At the DFT-r2SCAN level, Al2B4N3As3 (Amm2) shows a calculated lowest direct bandgap of 1.154 eV.

At the TASK level, InGa6P5As2 (No. 160) shows a calculated lowest direct bandgap of 1.332 eV.